DFT results

SrCu2(TeO3)2Cl2 in P21, at 600 K / DFT (r2SCAN) / frequency below which heat is carried in 100 nm grains (50%) 38 cm-1 / frequency below which heat is carried in 100 nm grains (90%) 129 cm-1
Ca2Cr2O5 in Ima2, at 600 K / r²SCAN+U / frequency below which heat is carried in 100 nm grains (50%) 89 cm-1 / frequency below which heat is carried in 100 nm grains (90%) 410 cm-1
TeO3 in Pnna, at 600 K / DFT (r2SCAN) / frequency below which heat is carried in 100 nm grains (50%) 79 cm-1 / frequency below which heat is carried in 100 nm grains (90%) 224 cm-1
BaLa2Se4 in Cmcm, at 300 K / r²SCAN+rVV10 / frequency below which heat is carried in 100 nm grains (50%) 61 cm-1 / frequency below which heat is carried in 100 nm grains (90%) 154 cm-1
DyTiO3Cl in C2/m, at 300 K / DFT (r2SCAN) / frequency below which heat is carried in 100 nm grains (50%) 75 cm-1 / frequency below which heat is carried in 100 nm grains (90%) 343 cm-1
Li3AuS2 in Ibam, at 300 K / DFT (r2SCAN) / frequency below which heat is carried in 100 nm grains (50%) 44 cm-1 / frequency below which heat is carried in 100 nm grains (90%) 199 cm-1
Bi2FeAlO6 in R3, at 300 K / r²SCAN+U / frequency below which heat is carried in 100 nm grains (50%) 56 cm-1 / frequency below which heat is carried in 100 nm grains (90%) 240 cm-1
alpha-MnF4, at 600 K / r²SCAN+U / frequency below which heat is carried in 100 nm grains (50%) 49 cm-1 / frequency below which heat is carried in 100 nm grains (90%) 204 cm-1
LuCuO2 in R-3m, at 600 K / DFT (r2SCAN) / frequency below which heat is carried in 100 nm grains (50%) 62 cm-1 / frequency below which heat is carried in 100 nm grains (90%) 169 cm-1
In2Se3 in R-3c, at 300 K / r²SCAN+rVV10 / frequency below which heat is carried in 100 nm grains (50%) 47 cm-1 / frequency below which heat is carried in 100 nm grains (90%) 125 cm-1
Ni2MnSnO6 in R3, at 600 K / r²SCAN+U / frequency below which heat is carried in 100 nm grains (50%) 97 cm-1 / frequency below which heat is carried in 100 nm grains (90%) 221 cm-1
Ti2Ni2AlSb in I-42d, at 300 K / DFT (r2SCAN) / frequency below which heat is carried in 100 nm grains (50%) 91 cm-1 / frequency below which heat is carried in 100 nm grains (90%) 205 cm-1
LiYSiO4 in P21/c, at 600 K / DFT (r2SCAN) / frequency below which heat is carried in 100 nm grains (50%) 86 cm-1 / frequency below which heat is carried in 100 nm grains (90%) 226 cm-1
RhPS in P213, at 300 K / DFT (r2SCAN) / frequency below which heat is carried in 100 nm grains (50%) 127 cm-1 / frequency below which heat is carried in 100 nm grains (90%) 275 cm-1
x-Ca2SiO4 in P21/c, at 300 K / DFT (r2SCAN) / frequency below which heat is carried in 100 nm grains (50%) 63 cm-1 / frequency below which heat is carried in 100 nm grains (90%) 288 cm-1
BaSr7MnTi7O24 in R3m, at 300 K / r²SCAN+U / frequency below which heat is carried in 100 nm grains (50%) 183 cm-1 / frequency below which heat is carried in 100 nm grains (90%) 383 cm-1
KNaLaNbO5 in P4/nmm, at 300 K / DFT (r2SCAN) / frequency below which heat is carried in 100 nm grains (50%) 67 cm-1 / frequency below which heat is carried in 100 nm grains (90%) 385 cm-1
Sr5CaSe6 in C2/m, at 600 K / r²SCAN+rVV10 / frequency below which heat is carried in 100 nm grains (50%) 71 cm-1 / frequency below which heat is carried in 100 nm grains (90%) 116 cm-1
BaEr2Se4 in Pnma, at 300 K / r²SCAN+rVV10 / frequency below which heat is carried in 100 nm grains (50%) 50 cm-1 / frequency below which heat is carried in 100 nm grains (90%) 106 cm-1
La2O2S in P63/mmc, at 600 K / DFT (r2SCAN) / frequency below which heat is carried in 100 nm grains (50%) 76 cm-1 / frequency below which heat is carried in 100 nm grains (90%) 158 cm-1
ZnAl2Te2Se2 in P1, at 600 K / r²SCAN+rVV10 / frequency below which heat is carried in 100 nm grains (50%) 45 cm-1 / frequency below which heat is carried in 100 nm grains (90%) 89 cm-1
Y2Ti2O5S2 in I4/mmm, at 600 K / DFT (r2SCAN) / frequency below which heat is carried in 100 nm grains (50%) 104 cm-1 / frequency below which heat is carried in 100 nm grains (90%) 358 cm-1
SrHCl in P4/nmm, at 600 K / DFT (r2SCAN) / frequency below which heat is carried in 100 nm grains (50%) 83 cm-1 / frequency below which heat is carried in 100 nm grains (90%) 150 cm-1
tavorite LiFe(PO4)(OH), at 300 K / r²SCAN+U / frequency below which heat is carried in 100 nm grains (50%) 95 cm-1 / frequency below which heat is carried in 100 nm grains (90%) 198 cm-1
Ca2AsI in R-3m, at 600 K / r²SCAN+rVV10 / frequency below which heat is carried in 100 nm grains (50%) 61 cm-1 / frequency below which heat is carried in 100 nm grains (90%) 180 cm-1
AgGeTeO6 in C2/c, at 600 K / DFT (r2SCAN) / frequency below which heat is carried in 100 nm grains (50%) 77 cm-1 / frequency below which heat is carried in 100 nm grains (90%) 270 cm-1
AsS2 in P21, at 600 K / r²SCAN+rVV10 / frequency below which heat is carried in 100 nm grains (50%) 36 cm-1 / frequency below which heat is carried in 100 nm grains (90%) 67 cm-1
Cs2Cr2USe6 in C2/m, at 600 K / r²SCAN+rVV10 / frequency below which heat is carried in 100 nm grains (50%) 35 cm-1 / frequency below which heat is carried in 100 nm grains (90%) 113 cm-1
SrAl2O4 in P63, at 300 K / DFT (r2SCAN) / frequency below which heat is carried in 100 nm grains (50%) 90 cm-1 / frequency below which heat is carried in 100 nm grains (90%) 522 cm-1
MgMo2O5 in Cmcm, at 300 K / r²SCAN+U / frequency below which heat is carried in 100 nm grains (50%) 96 cm-1 / frequency below which heat is carried in 100 nm grains (90%) 437 cm-1
Rb6MgS4 in P63mc, at 300 K / r²SCAN+rVV10 / frequency below which heat is carried in 100 nm grains (50%) 28 cm-1 / frequency below which heat is carried in 100 nm grains (90%) 57 cm-1
Mg2InMoO6 in P1, at 600 K / r²SCAN+U / frequency below which heat is carried in 100 nm grains (50%) 80 cm-1 / frequency below which heat is carried in 100 nm grains (90%) 253 cm-1